{"formula": "MgHfAuIn", "sg": "P4mm", "xc": "r2SCAN meta-GGA", "ρλ product along the least favorable axis [×10⁻¹⁶ Ω m²]": 14.2}
{"formula": "PbTiSiO5", "sg": "C2/c", "xc": "r2SCAN meta-GGA", "ΔHf [eV atom⁻¹]": -2.71}